First-principles data

Formula, Symmetry, Method, Result
hexagonal C2GeInTi4, P-6m2, DFT-r2SCAN, wavelength (dip in reflectance) 400 nm; reflectance (dip in reflectance) 42 %
trigonal Cu2H6K3Na, P-3m1, r²SCAN shifted to the HSE06 gap, refractive index at long wavelengths 1.76; electronic permittivity 3.08; refractive index at 589 nm 1.84; birefringence at long wavelengths 0.012; birefringence at 589 nm 0.006; onset of direct absorption at 1 per μm 3.01 eV